Computed values

Formula  Case  Functional  Remark  Reaction energy (electronic) [eV]  ΔG_rxn (200 °C, each gas at 1 bar) [eV]  ΔG_rxn (300 °C, each gas at 1 bar) [eV]  ΔG_rxn (400 °C, each gas at 1 bar) [eV]
the reaction Co(iPr-amd)2(g) → Co(s) + 2 CH3CN(g) + 5 C2H4(g) + 2 HCN(g) + 3 H2(g)  iPr-amd: N,N'-diisopropylacetamidinate  RPBE//rev-vdW-DF2  this method missed its lab check, putting depositions too far uphill  7.07  -2.53  -4.24  -5.94
reaction Ir(C2H4)2(acac)(g) + 9/4 CH3OH(g) → Ir(s) + 2 CH2CO(g) + 9/4 CO(g) + 5 CH4(g)  acac: acetylacetonate  optB88-vdW//rev-vdW-DF2  this method missed its lab check, putting depositions too far uphill  0.65  -4.19  -5.07  -5.93
reaction WBr5(g) + 5/2 HCHO(g) → W(s) + 5/2 CO(g) + 5 HBr(g)  -  optB88-vdW//rev-vdW-DF2  this method missed its lab check, putting depositions too far uphill  2.22  -0.81  -1.34  -1.87